Calculated properties

* Al2Si2O7 [C2/m, No. 12]: r²SCAN B_0 195 GPa
* MnRh4 [I4/m, No. 87]: r²SCAN (remark: metallic, and in good metals electrons carry most of the heat) carrier thermal conductivity LσT at room temperature calculated with PBEsol 31 W/(m·K), bulk modulus divided by modulus of rigidity 1.85, P-wave velocity V_P 5.91 km s⁻¹, shear sound velocity 3.31 km s⁻¹, Debye-averaged speed of sound 3.68 km s⁻¹, Debye temperature θ_D 458 K, κ_ph,min 1.2 W/(m·K)
* Y3PdSn3 [C2/m]: r²SCAN intraband plasma frequency 2.50 eV, Fermi-surface rms average of v_F 3.70 ×10⁵ m/s, product of resistivity and mean free path 30.4 ×10⁻¹⁶ Ω m², minimum plasma frequency 2.22 eV, Drude plasma energy (maximum over directions) 2.93 eV, ρλ product along the best axis 22.9 ×10⁻¹⁶ Ω m²
* Ba3PtAu [C2/m, No. 12]: r²SCAN calculated energy gap including spin-orbit interaction 0.00 eV